Crystal & Theory & Remark & Result \\
\hline
F-43m CdS (110)/R-3m NaYS$_{2}$ (10-14) interface & r2SCAN+rVV10 & - & work of separation 0.67 J m-2; shortest nearest-neighbor distance across the interface 2.63 Å; interface dipole Δ 1.32 eV \\
Ta (110) bonded to BaO-ended BaTiO$_{3}$ (001) (cubic perovskite type) & r2SCAN+rVV10 & the interface didn't stay intact & film–substrate separation 2.24 Å \\